Within GGA-PBEsol, neutral interstitial barium in Ba<sub>2</sub>Na<sub>2</sub>O<sub>2</sub>S<sub>4</sub>U in P-1 (simulation box of 44 atoms) is found to have a largest shift of a host atom of 3.744 Å. Within GGA-PBEsol, neutral interstitial oxygen in europium dicarbide in I4/mmm (simulation box of 24 atoms) is found to have a largest shift of a host atom of 0.439 Å. Neutral interstitial zirconium in CuHfZr<sub>2</sub> in P4/mmm (simulation box of 32 atoms) was studied in r²SCAN, where its largest shift of a host atom equals 2.280 Å. Neutral interstitial hydrogen in gadolinium pyrosilicate in C2/m (simulation box of 33 atoms) was studied in GGA-PBEsol, where its largest shift of a host atom equals 0.217 Å. Within r²SCAN+D3(BJ), neutral interstitial cadmium in BrCdSbSr in R-3m (simulation box of 32 atoms) (remark: doubtful: the result may have an error that comes from the set-up or the analysis) is found to have a largest shift of a host atom of 2.824 Å. Within r²SCAN, a neutral Al interstitial in TaNi2Al3 in P4/mmm (24-atom cell) (remark: doubtful: a label or description may not fit the structure that was computed) is found to have a largest shift of a host atom of 2.313 Å. Neutral interstitial copper in AlH<sub>5</sub>K<sub>2</sub> in P4/mmm (simulation box of 32 atoms) was studied in HSE, where its largest shift of a host atom equals 0.276 Å. Within r²SCAN, a neutral missing titanium atom in CoTi<sub>2</sub>W in P4/mmm (simulation box of 32 atoms) is found to have a largest shift of a host atom of 0.228 Å. Within r²SCAN, a neutral H interstitial in KScSe2 in R-3m (28-atom cell) is found to have a largest shift of a host atom of 0.210 Å. A neutral As interstitial in HfAsO4F in C2/m (28-atom cell) was studied in HSE, where its largest shift of a host atom equals 1.542 Å. A neutral Al-on-Ti antisite (15-fold site) in Ti3AlO in Cmcm (30-atom cell) was studied in r²SCAN, where its largest shift of a host atom equals 0.112 Å. Within r²SCAN, neutral interstitial hydrogen in Hf<sub>6</sub>N<sub>7</sub>Zr in C2/m (simulation box of 42 atoms) is found to have a largest shift of a host atom of 0.162 Å.